- amorphous multicomponent oxide with In, Ga and Zn cations in a mole ratio of 1:1:4, In atom (with a share of the trapped electrons; neighbours O at 2.04, 2.10 and 2.16 Å; nearest metal In at 2.77 Å; 2.69 Å from the defect) at interstitial H (charge -1; as a hydroxyl; nearest metals Zn at 2.5 Å, Zn at 2.5 Å, In at 2.7 Å, Zn at 2.7 Å and Zn at 2.8 Å): HSE06 on r2SCAN geometries (remark: such values missed their lab check, which had only other elements; a learned potential made the glass; metals trap two of the electrons, and in HSE06 such forms are almost never as stable as charge +1; includes a lasting rearrangement of the glass) quadrupole coupling C_Q of ¹¹⁵In -309 MHz, field-gradient asymmetry η 0.78
- alpha-quartz SiO2 (space group P3221), complex formed by carbon at the silicon position and an oxygen vacancy, overall spin moment 0 μB when the defect charge is +2, 1 μB when it is +1, metastable arrangement when it is +1: HISS (remark: one charge is never the lowest (negative U); an unsure charge correction; such barriers missed their lab check, and real ones can be far lower) classical capture barrier from the configuration-coordinate curves (hole capture at charge +1) 0.62 eV, Marcus capture barrier (hole capture at charge +1) 0.71 eV
- reaction Ni(iPr-amd)2* → Ni(CH3CH(CH3)NC(CH2)NCH(CH3)CH3)(iPr-amd)* + H* on Ni/Si-terminated NiSi(111) precovered with 1.3 N(CH3)2 per nm², 1.54 nm² cell, iPr-amd: N,N'-diisopropylacetamidinate: RPBE//rev-vdW-DF2 energy of the transition state relative to the gas-phase reactant 2.65 eV, energy of the transition state less that on the clean surface, both relative to the gas 1.36 eV
- hydroxylated monoclinic ZrO2(-111), with 4.5 bridging OH per nm², N atom (bonded to 2 C and Hf, and to Zr of the surface; one of 2 alike) of intact adsorbed Hf(NEtMe)4, coverage 0.75 per nm²: PBEsol ΔSCF on r2SCAN+rVV10 geometries (remark: its lab check passed, but had no case like this; at best metastable, as a reacted form is lower; a bond of the surface opens) core-level N 1s binding energy (from the vacuum level of the adsorbate-free surface, calibrated to one measured line) 402.34 eV
- h-BN monolayer (free-standing) with a divacancy, plus one C atom: RPBE-D3(0) on r2SCAN+rVV10 geometries (remark: r2SCAN+rVV10 missed the one such barrier measured; the top is a crossing of two spin states, not a saddle; partly strain, at r2SCAN+rVV10's lattice constant) energy relative to an adatom on the pristine sheet (at the transition state for passing through) -6.94 eV
- gaseous InH2(AsH3), name: (arsine)dihydridoindium: binary-encounter-Bethe (BEB) theory on G0W0 levels//ωB97X-D3(BJ) (remark: this method missed its lab check) peak total electron-impact ionization cross section 11.3 Å²
- VSi2 (space group P6222), free-standing 1.9 nm thick (0001) film, 9-layer slab at 300 K, current in the [11-20] direction, from site projections within atomic spheres: DFT-r2SCAN (remark: magnetic here, unlike the bulk, perhaps spuriously) share of the ballistic conductance (layer 7 from the top, V/Si) 12.2 %, share of the ballistic conductance (layer 8 from the top, V/Si) 9.7 %, share of the ballistic conductance (layer 9 from the top, V/Si) 8.8 %
- SiHCl3 on Ru/Si-terminated CsCl-type RuSi(110) precovered with 7.2 Cl atoms per square nanometre, surface cell area 0.97 nm²: r2SCAN+rVV10//rev-vdW-DF2 (remark: the same calculation in rev-vdW-DF2 missed its lab check on clean surfaces; an adsorbed state may be short-lived; it may split as it lands; it binds differently on the clean surface) change in adsorption energy from the clean surface (positive if weaker) 0.11 eV
- Br adsorbed on clean GaAs(110), coverage 4.4 nm⁻², 1.35 nm² surface cell: r2SCAN+rVV10 (remark: a rebuilt layer, which a real surface needn't reach; from a provisional projection) mean ICOHP of the intact back bonds to As before the modification (surface Ga bonded to 1 Br of the added atoms) -5.17 eV, mean ICOHP of the intact back bonds to As after the modification (surface Ga bonded to 1 Br of the added atoms) -4.79 eV
- a-In-Zn-O (cation ratio In:Zn = 1:2), O atom (bonded to 2 In and 2 Zn at 1.90 to 2.22 Å), defect-free, melt-quenched sample 5: LAK on r2SCAN geometries (remark: such values missed their lab check; a learned potential made the glass) quadrupole coupling C_Q of ¹⁷O -2.94 MHz
- subsurface F interstitial at the Si-terminated (112) surface of tetragonal WSi2, least strongly bound atom of the F adlayer (9.7 nm⁻², 8 per cell), lowest-energy site at a depth of 2.15 to 4.3 Å, other adatoms remaining on the surface: rev-vdW-DF2 (remark: metastable, as a structure with a displaced host atom lies lower) vibrational frequency of F in the fixed host (lowest of three modes) 233 cm⁻¹, vibrational frequency of F in the fixed host (middle of three modes) 299 cm⁻¹, vibrational frequency of F in the fixed host (highest of three modes) 674 cm⁻¹
- otherwise H-saturated Si(110) surface, band of the antisymmetric Si-H stretch of SiH3 bonded to Si (one mode per cell) at the reacting site after the step Si2H6(g) → Si2H5* + H* (at two bonded surface atoms (bare Si and bare Ge)), cell area 1.3 nm²: DFT-PBEsol (remark: the product may have lower forms) mean length of the stretching bonds 1.498 Å
- Ta (space group Im-3m), free-standing 2.96 nm thick (111) film, 31-atomic-layer-thick film: DFT-r2SCAN (remark: magnetic here, unlike the bulk, perhaps spuriously) relaxed interlayer spacing (layers 1 and 2 from the top) 0.744 Å, relaxed interlayer spacing (layers 2 and 3 from the top) 0.783 Å, relaxed interlayer spacing (layers 3 and 4 from the top) 1.098 Å
- interface between SiO2 and Si(110), Si dangling bond (backed by three Si, a centre of the Pb family) near the interface, 0.9 Å into the Si from interface 1, total charge 0, reaction: Si• + H2S → Si-SH + H: LC-ωPBE (remark: one path at one site in one model; the bonds that change differ from those named; the released atom ends up bonded, not free; the products have a lower arrangement; not checked against measurements) reverse barrier 0.89 eV
- w-AlN, complex formed by scandium at the aluminum position and a nitrogen vacancy, charge +1, atom: Al with 3 N at 1.85 to 1.88 Å, 1.9 Å from the defect: r2SCAN ΔSCF (remark: such values missed their lab check, which had only other elements) core-level Al 2p binding-energy shift (relative to the perfect crystal) 0.59 eV, initial-state part of the Al 2p shift (relative to the perfect crystal) 1.01 eV, final-state (screening) part of the Al 2p shift (relative to the perfect crystal) -0.42 eV
- a-Ga-Zn-O (cation ratio Ga:Zn = 1:5), O atom (bonded to 4 Zn; 3.19 Å from the defect) at an O vacancy (charge +2; the missing O was bonded to 4 Zn; nearest metals Zn at 2.3 Å, Zn at 2.4 Å, Zn at 2.6 Å, Zn at 3.3 Å and Zn at 3.4 Å): DFT-r2SCAN (remark: not checked against measurements; a learned potential made the glass; without the cell's charged background, about 0.2 eV higher per unit of positive charge; with the core hole its sign may differ) initial-state O 1s binding-energy shift (relative to its element's mean in the defect-free film) -0.02 eV, initial-state O 1s binding-energy shift (relative to the same atom without the defect) -0.27 eV
- a single In adatom on Rh(110): r2SCAN+rVV10 (remark: this method missed its lab check on barriers; the slab's magnetism may be an artefact) hopping diffusion barrier in the easiest direction 0.304 eV, hopping diffusion barrier in the second easiest direction 1.037 eV, barrier for exchange with a surface atom 0.717 eV
- NbC (space group Fm-3m), Sb migration by the vacancy mechanism, on Nb's site, paired with a vacancy of Nb: DFT-r2SCAN Bader charge of Sb (at the transition state) 1.62 e, magnetic moment of Sb (at the transition state) 0 μB, relaxation volume (at the transition state) 9.8 Å³, shortest Sb-C distance (at the transition state) 2.09 Å, shortest Sb-Nb distance (at the transition state) 2.61 Å
- wurtzite ZnO(10-10) bearing 11.9 F per nm² after fluorination, Cl atom (in Cl3Ti; bonded to Ti; one of 2 alike) of reacted TiCl4 (split into Cl3Ti (on F, O and Zn) and Cl (on Zn)), coverage 0.75 × 10¹⁴ cm⁻²: r2SCAN ΔSCF on r2SCAN+rVV10 geometries (remark: its lab check passed, but had no case like this; the surface is metastable, as it has a lower form; other products may be lower) core-level Cl 2p3/2 binding energy (from the vacuum level of the adsorbate-free surface, calibrated to one measured line) 205.42 eV
- a-Ga-Zn-O (cation ratio Ga:Zn = 2:1), O atom (bonded to 2 Ga and 1 Zn; 2.97 Å from the defect) at interstitial H (charge -1; as a hydroxyl; nearest metals Zn at 2.2 Å, Zn at 2.5 Å, Ga at 2.5 Å, Ga at 2.7 Å and Ga at 2.7 Å): LAK on r2SCAN geometries (remark: such values missed their lab check; a learned potential made the glass; the structure isn't a minimum in HSE06; metals trap two of the electrons; includes a lasting rearrangement of the glass) quadrupole coupling C_Q of ¹⁷O 4.97 MHz
- non-crystalline In2O3, O atom (of those within 4 Å) whose 1s level changes most at an O vacancy (charge 0): r2SCAN with a full core hole (remark: such values missed their lab check; a learned potential made the glass; most sites may ionize in a larger cell; some sites aren't minima in HSE06; some sites include a lasting rearrangement of the glass) shift of the onset of the O K-edge absorption (relative to the same atom without the defect, mean over 21 sites) -0.29 eV, shift of the onset of the O K-edge absorption (relative to the same atom without the defect, lowest of 21 sites) -0.80 eV, shift of the onset of the O K-edge absorption (relative to the same atom without the defect, highest of 21 sites) 0.35 eV, scatter (1σ) of the shift of the onset of the O K-edge absorption (over 21 sites) 0.30 eV, shift of the onset of the O K-edge absorption (relative to the same atom without the defect, mean over the 8 sites where it's bonded to 3 In) -0.32 eV, shift of the onset of the O K-edge absorption (relative to the same atom without the defect, mean over the 13 sites where it's bonded to 4 In) -0.28 eV
- formation of GeF(OH) and Ge(OH)2 from HF and Ge(OH)(OGeOH) in aqueous solution, undissociated species, c = 1 mol/L, pure H2O as implicit solvent only: r2SCAN-D4/SMD//B3LYP-D4 (remark: checked against only a few measurements; the continuum hydrates HF too weakly) Gibbs energy of reaction at 25 °C -40.1 kJ/mol
- antimonselite (Sb2Se3), gold at the antimony position, Wyckoff position 4c, coordinated by 6 Se at an average distance of 2.95 Å: DD-RSH-CAM lowest stable charge -2 e
- a-HfO2 (6.7 F/nm²), C atom (bonded to 3 H and C; C-C 1.53 Å) of intact adsorbed Ru(EtCp)2, coverage 0.84 × 10¹⁴ cm⁻²: HSE06 ΔSCF on r2SCAN+rVV10 geometries (remark: its lab check passed, but had no case like this; one small patch, and a learned potential made the glass; the surface is metastable, as it has a lower form) core-level C 1s binding energy (from the vacuum level of the adsorbate-free surface, calibrated to one measured line) 290.31 eV
- CoAl (space group Pm-3m), under uniaxial tension along [211], all other stress components relaxed: DFT-r2SCAN (remark: run without spin, though a magnetic state lies lower at the highest stress) volume change (at 15% tensile strain) 8.0 %, volume change (at 17.5% tensile strain) 8.9 %, volume change (at 20% tensile strain) 9.7 %, volume change (at 22.5% tensile strain) 10.3 %
- gaseous MoO2I2, name: diiododioxomolybdenum: G0W0@ωB97X-D3(BJ)//ωB97X-D3(BJ) (remark: not checked against measurements) binding energy of occupied level 1 (counted from the highest, with levels of like energy grouped) 10.2 eV, binding energy of occupied level 2 (counted from the highest, with levels of like energy grouped) 10.4 eV, binding energy of occupied level 3 (counted from the highest, with levels of like energy grouped) 10.6 eV, binding energy of occupied level 4 (counted from the highest, with levels of like energy grouped) 11.0 eV, binding energy of occupied level 5 (counted from the highest, with levels of like energy grouped) 11.7 eV, binding energy of occupied level 6 (counted from the highest, with levels of like energy grouped) 12.1 eV
- elementary step Si2H6* → SiH3SiH2* + H* on Cl-covered Mo(321) with 7.2 preadsorbed Cl atoms per nm², surface cell area 1.11 nm²: harmonic transition-state theory on r2SCAN+rVV10//rev-vdW-DF2 (remark: the same calculation in rev-vdW-DF2 missed its lab check on clean surfaces' barriers; the layer rearranges into a higher form than its reference, and a lower one may exist; an adsorbate has partly split; an adsorbed state may be short-lived) log10 of the backward rate constant in s⁻¹ (300 °C, per site at unit coverages) -1.3
- Ga_As defect close to the pseudomorphic In0.5Ga0.5As-on-InP(001) interface, 1.0 Å into the In0.5Ga0.5As from interface 1, at a site bonded to 1 Ga + 3 In, Fermi level at the VBM of In0.5Ga0.5As, against α-Ga and grey As: DFT-HSE06 (remark: one site in one model; not converged with the cell's size; a hybrid's energy for a metal is a doubtful reference; not checked against measurements) formation energy (charge +2) 2.57 eV, formation energy (charge +1) 2.27 eV, formation energy (charge 0) 2.17 eV
- 4H-SiC (space group P63mc), complex formed by phosphorus at the carbon position and interstitial oxygen, 4H polytype, charge 0, spin 1/2, on the quasi-cubic site of C, about C1 symmetry, nucleus: C with 4 Si at 1.87 to 1.89 Å, 4.44 Å from the atom with the most spin: PBEsol on HSE06 geometries (remark: this charge is never the stable one; probably depends on the cell's size; sensitive to the k-mesh) isotropic ¹³C hyperfine coupling a 32.7 MHz, axial ¹³C hyperfine coupling b (A∥ = a + 2b) 0.48 MHz, net spin on the atom (in its Voronoi cell) 0.011 electrons
- amorphous In-Ga-Zn oxide (In:Ga:Zn = 1:2:1), Ga atom (with a share of the trapped electrons; neighbours O at 1.89, 1.92 and 1.95 Å; nearest metal Ga at 2.46 Å; 4.03 Å from the defect) at interstitial H (charge -1; as a hydroxyl; nearest metals In at 2.7 Å, In at 2.9 Å, Ga at 3.1 Å, Ga at 3.2 Å and In at 3.2 Å): DFT-r2SCAN (remark: not checked against measurements; a learned potential made the glass; metals trap two of the electrons, and in HSE06 such forms are almost never as stable as charge +1; includes a lasting rearrangement of the glass; without the cell's charged background, about 0.2 eV higher per unit of positive charge; with the core hole its sign may differ) initial-state Ga 1s binding-energy shift (relative to its element's mean in the defect-free film) 0.19 eV, initial-state Ga 1s binding-energy shift (relative to the same atom without the defect) 0.14 eV
- loss of one H atom from adsorbed Pt(CH2CHCH2)2 to the Pt(111) surface, leaving Pt(CH2CHCH2)(CH2CHCH)* and H*: rev-vdW-DF2 C-H distance in the transition state (breaking bond) 1.50 Å, magnitude of the transition state's imaginary frequency (rigid slab) 752 cm-1, net Bader charge on the adsorbate in the transition state 0.25 e, zero-point correction to the forward barrier -0.14 eV
- non-crystalline Ga2O3, O atom (neighbours Ga at 1.83 Å (which has 4 O), Ga at 1.94 Å (5 O), Ga at 2.09 Å (5 O); 1.63 Å from the defect) at an O vacancy (charge +2; the missing O was bonded to 3 Ga; nearest metals Ga at 1.9 Å, Ga at 1.9 Å, Ga at 2.0 Å, Ga at 3.1 Å and Ga at 3.2 Å): DFT-r2SCAN (remark: such values missed their lab check; a learned potential made the glass) quadrupole coupling C_Q of ¹⁷O 4.85 MHz, field-gradient asymmetry η 0.19